r2SCAN on HSE06 geometries gives interstitial H in corundum (Al2O3) (charge 0, spin 1/2, about S6 symmetry, nucleus: H with 2 Al at 1.93 Å and 6 O at 2.03 Å, part of the defect and with the most spin) (remark: this charge is never the stable one) a ¹H isotropic hyperfine coupling constant of 1444 MHz, a T(¹H) (A∥ = A_iso + 2T) of 8.51 MHz and a Voronoi atomic spin population ρ of 0.655 electrons.
DFT-HSE06 predicts that substitutional Zn neighboring interstitial H in Si-I (charge 0, spin 1/2, about C1 symmetry, nucleus: H with 1 Si at 1.48 Å and 1 Zn at 1.75 Å, part of the defect, 3.23 Å from the atom with the most spin) (remark: probably depends on the cell's size) has a ¹H isotropic hyperfine coupling constant of -0.93 MHz, a T(¹H) (A∥ = A_iso + 2T) of -1.14 MHz and a Voronoi atomic spin population ρ of 0.012 electrons.
DD-PBE0 on HSE06 geometries gives interstitial H in monoclinic ZrO2 in P21/c (charge 0, spin 1/2, about C1 symmetry, nucleus: H with 1 O at 0.98 Å and 1 Zr at 2.36 Å, part of the defect, 2.36 Å from the atom with the most spin) (remark: this charge is never the stable one) a ¹H isotropic hyperfine coupling constant of 6.27 MHz, a T(¹H) (A∥ = A_iso + 2T) of 2.38 MHz and a Voronoi atomic spin population ρ of 0.011 electrons.
DD-PBE0 on HSE06 geometries predicts that Si-site Ge neighboring interstitial H in β-Si3N4 in No. 176 (charge 0, spin 1/2, about Cs symmetry, nucleus: H with 1 N at 1.00 Å, part of the defect, 2.36 Å from the atom with the most spin) (remark: this charge is never the stable one) has a ¹H isotropic hyperfine coupling constant of 0.23 MHz, a T(¹H) (A∥ = A_iso + 2T) of 1.58 MHz and a Voronoi atomic spin population ρ of 0.001 electrons.
PBEsol on HSE06 geometries predicts that a vacancy of O next to interstitial H in alpha-quartz SiO2 in P3221 (charge 0, spin 1/2, about C1 symmetry, nucleus: H with 1 Si at 1.45 Å, part of the defect, 2.79 Å from the atom with the most spin) (remark: this charge is never the stable one) has a ¹H isotropic hyperfine coupling constant of 1.63 MHz, a T(¹H) (A∥ = A_iso + 2T) of 1.51 MHz and a Voronoi atomic spin population ρ of 0.002 electrons.
DD-PBE0 on HSE06 geometries predicts that C on N's site next to interstitial H in wurtzite AlN in P63mc (charge -1, spin 1/2, about Cs symmetry, nucleus: H with 1 C at 1.76 Å and 1 Al at 1.80 Å, part of the defect and with the most spin) (remark: this charge is never the stable one) has a ¹H isotropic hyperfine coupling constant of 697 MHz, a T(¹H) (A∥ = A_iso + 2T) of 6.09 MHz and a Voronoi atomic spin population ρ of 0.393 electrons.
r2SCAN on HSE06 geometries predicts that Hf-site Al neighboring interstitial H in monoclinic HfO2 in No. 14 (charge -1, spin 1/2, about C1 symmetry, nucleus: H with 1 O at 0.97 Å and 1 Hf at 2.56 Å, part of the defect, 2.56 Å from the atom with the most spin) (remark: this charge is never the stable one) has a ¹H isotropic hyperfine coupling constant of 2.51 MHz, a T(¹H) (A∥ = A_iso + 2T) of 1.73 MHz and a Voronoi atomic spin population ρ of 0.006 electrons.
DD-PBE0 on HSE06 geometries predicts that O-site N neighboring interstitial H in β-Ga2O3 (charge +1, spin 1/2, on the O site with 3 Ga at a mean 1.87 Å, about C1 symmetry, nucleus: H with 1 O at 1.05 Å, part of the defect, 3.29 Å from the atom with the most spin) (remark: this charge is never the stable one) has a ¹H isotropic hyperfine coupling constant of 0.05 MHz, a T(¹H) (A∥ = A_iso + 2T) of 1.96 MHz and a Voronoi atomic spin population ρ of 0.000 electrons.